{"formula": "PtAu8", "sg": "I4/mmm", "xc": "DFT (r2SCAN)", "single-crystal elastic constant C33 [GPa]": 180.2, "single-crystal elastic constant C44 [GPa]": 37.53, "isotropic Poisson ratio (VRH)": 0.433, "longitudinal sound speed in the polycrystalline material [km s⁻¹]": 3.221, "transverse sound velocity v_t of the polycrystalline aggregate [km s⁻¹]": 1.110, "elastic Debye temperature θ_D [K]": 145.5}
{"formula": "Sr2CdZnO2S2", "sg": "No. 156", "case": "keeping the Ba2CdZnO2S2 lattice", "xc": "rVV10", "single-crystal elastic constant C33 [GPa]": 59.76, "single-crystal elastic constant C44 [GPa]": 18.55, "isotropic Poisson ratio (VRH)": 0.254, "longitudinal sound speed in the polycrystalline material [km s⁻¹]": 3.990, "transverse sound velocity v_t of the polycrystalline aggregate [km s⁻¹]": 2.291, "elastic Debye temperature θ_D [K]": 265.7}
{"formula": "TaNbTe4", "sg": "No. 160", "xc": "rVV10", "single-crystal elastic constant C33 [GPa]": 46.99, "single-crystal elastic constant C44 [GPa]": 16.45, "isotropic Poisson ratio (VRH)": 0.245}
{"formula": "Rh3NiAl4", "sg": "No. 123", "xc": "DFT-PBEsol", "single-crystal elastic constant C33 [GPa]": 257.5, "single-crystal elastic constant C44 [GPa]": 119.4, "isotropic Poisson ratio (VRH)": 0.307, "longitudinal sound speed in the polycrystalline material [km s⁻¹]": 6.457, "transverse sound velocity v_t of the polycrystalline aggregate [km s⁻¹]": 3.409, "elastic Debye temperature θ_D [K]": 485.0}